With PBE+D2, we obtain for KSr2AsBr2 (space group P-6m2) an electron effective mass of 0.23 m_e.